Simulation summary

| compound | system | theory | remark | C_Q(⁷¹Ga) [MHz] |
|---|---|---|---|---|
| amorphous InGaZnO4 | Ga atom (bonded to 4 O; 3.85 Å from the defect) at an O vacancy (charge 0; the missing O was bonded to 3 In and 1 Zn; nearest metals In at 1.5 Å, In at 2.0 Å, In at 2.4 Å, Zn at 2.5 Å and Zn at 3.1 Å) | LAK on r2SCAN geometries | such values missed their lab check; a learned potential made the glass | -10.8 |